Simulation summary

We ran DFT (LDA) on cubic perovskite lanthanum aluminate (biaxial ε<sub>∥</sub> = +2%, (001) plane) and found that its theoretical minimum vertical band gap is 3.277 eV. When unstrained LaAlO3 (perovskite, R-3c) is measured, the band gap is 5.6 eV.